formula & space group & case & method & remark & result \\
\hline
Sc$_{2}$SnN & P6$_{3}$/mmc, #194 & - & DFT (PBEsol) & - & bulk elastic modulus 117 GPa \\
GeZnSi2O6 & P3m1, #156 & - & DFT (PBEsol) & - & reflectance (589 nm) 15.38 %; RI at 589 nm 2.276; optical extinction coefficient at a wavelength of 589 nm 0.162; RI at 193 nm 1.967; optical extinction coefficient at a wavelength of 193 nm 0.910 \\
La3S4 & I-43d & - & DFT (r2SCAN) & - & DOS near E$_{F}$ (about ±0.4 eV) 0.642 states/eV per atom \\
Sr$_{2}$SH$_{2}$ & P-3m1, #164 & - & DFT (PBEsol) & - & bulk elastic modulus 45 GPa \\
LaPtAuPb$_{2}$ & P4/nmm, #129 & - & PET-MAD-S 1.6 (machine-learned potential) & - & formation energy -0.5 eV atom⁻¹ \\
LiRhSe2 & P-3m1 & at 4 GPa & DFT-LDA & - & volume per atom 16 Å^3/atom \\
Y$_{2}$Cr$_{2}$C$_{3}$ & C2/m, #12 & (001) biaxial strain, ε = -2% & PET-OMat-S (machine-learned potential) & - & total energy per atom referenced to zero strain 8.305 meV/atom; average of the two in-plane principal stresses (tension taken as positive) -5.172 GPa \\
Ga$_{5}$N$_{2}$AsSb$_{2}$ & I-4m2, #119 & - & hybrid DFT (HSE06) & - & calculated E$_{g}$ 0.0 eV \\
C$_{8}$H$_{26}$Al$_{2}$N$_{4}$ & P-1, #2 & - & DFT-LDA & doubtful: it includes the strain energy of another functional's geometry & formation energy -0.3 eV atom⁻¹ \\
W$_{2}$Ru$_{4}$IrPt & C2, #5 & C2 atomic arrangement & HISS & doubtful: it includes the strain energy of another functional's geometry & ΔE vs. Amm2 order -4.002 meV/atom \\
Cs$_{2}$ScAgH$_{6}$ & Fm-3m, #225 & - & r2SCAN+rVV10 & doubtful: it includes the strain energy of another functional's geometry & formation energy -0.2 eV atom⁻¹ \\
CrV3 & P4/nmm & - & HISS+SOC & - & DOS near E$_{F}$ (about ±0.2 eV) 0.885 states/eV per atom \\
AgBC$_{4}$N$_{4}$ & P-43m, #215 & (001) biaxial strain, ε = +0.8% & DFT-LDA & - & total energy per atom referenced to zero strain 0.047 meV/atom; average of the two in-plane principal stresses (tension taken as positive) 0.058 GPa \\
Rh4AgCu & Amm2 & - & DFT (r2SCAN) & - & calculated density 11.51 g cm⁻³; average nearest-neighbor distance 2.628 Å; cell parameter a 4.430 Å; lattice constant b 8.017 Å; cell parameter along the c axis 4.736 Å; mean Rh-site bond distance (CN = 12) 2.706 Å \\
Mn4GaC2As & P-6m2 & - & MACE-MPA-0 (machine-learned potential) & - & elastic constant C$_{44}$ 40.84 GPa; Voigt-Reuss-Hill Poisson ratio ν$_{VRH}$ 0.209; longitudinal wave velocity of the polycrystalline aggregate 4.516 km s⁻¹; speed of sound (shear waves, polycrystal) 2.739 km s⁻¹; Debye temperature from elastic wave velocities 405.2 K \\
NiPdAuZn3 & I4/mmm & -1.5% biaxial strain in the (110) plane & HSEsol & - & DOS near E$_{F}$ (about ±0.4 eV) 0.242 states/eV per atom \\